Compound, Symmetry, Case, observed, Theory, Remark, Mean electron effective mass [m_e]
MgCd₂HgSe₄, Cm, -, -, DFT-LDA, -, 0.05
SnCdSe₂, -, "sheet, cell parameters taken from SnHgSe₂", -, DFT-LDA, -, 0.29
Bi₃InS₃Se₃, R3m, "(001) biaxial strain, ε = -2%", -, PBE+D3(BJ), doubtful, 0.17
B₂NP, P3m1, -, -, r2SCAN+rVV10, -, 0.41
MgCd₂ZnS₄, Cm, cell parameters taken from MgCd₂ZnSe₄, -, GGA-PBEsol, -, 0.14
SrPbHfTiO₆, I4̄, "(100) biaxial strain, ε = +2%", -, GGA-PBE, -, 0.88
WSeTe, P6̄m2, "+1.5% equibiaxial strain in (0001), other strain components zero", -, r2SCAN+D3(BJ), -, 0.42
Ga₆Al₂TeSe₇, P3m1, "(101̄0) biaxial strain, ε = -0.5%", -, DFT-LDA, doubtful, 0.12
In₃Ga₂AlN₆, Cm, -, -, GGA-PBEsol, -, 0.10
titanium dioxide(B), C2/m, "under uniaxial strain of -3% in the [010] direction, other dimensions fixed", "unstrained TiO2 (anatase, I41/amd): electron mass 1 m_e (approximate)", GGA-PBEsol, -, 1.90
tetragonal barium titanate, P4mm, "(100) biaxial strain, ε = -1.5%", BaTiO3 (P4mm): electron mass 6.5 m_e (n-type), LAK, -, 0.71
cubic rubidium hexafluorosilicate, Fm3̄m, "under uniaxial strain of +1% in the [001] direction, other dimensions fixed", -, r²SCAN, -, 0.54
MgZnSc4O8, F-43m, -, -, GGA-PBEsol, -, 0.56
Li₂TaNbO₆, C2, "+1% equibiaxial strain in (100), other strain components zero", -, GGA-PBEsol, doubtful, 2.38
GaAl₂P₃, P3m1, "(0001) biaxial strain, ε = -1.6%", -, DFT-LDA, -, 0.33
KLaSn2O6, P4/mmm, -, -, GGA-PBEsol, -, 0.21
LaAlSe₃, P6₃/mmc, -, -, GGA-PBEsol, -, 0.25
tantalum pentoxide, Cmmm, -, -, GGA-PBE, doubtful, 0.41
AgCuO, Cmcm, "(100) biaxial strain, ε = -1.5%", -, PBE+D3(BJ), -, 3.26
tetragonal BaO2, I4/mmm, -, -, DFT-LDA, -, 0.55
ordered InSe₀.₅S₀.₅, P6̄m2, "(0001) biaxial strain, ε = -2%", -, r2SCAN+rVV10, -, 0.16
MgCdZn₂O₄, Pm, -1% uniaxial strain parallel to [001], -, DFT-LDA, -, 0.17
WO2F2, Pmc21, "+2% biaxial strain in the (100) plane, other dimensions held", -, rev-vdW-DF2, doubtful, 1.03
Hf3TiO8, Pmm2, -, -, DFT-LDA, doubtful, 3.33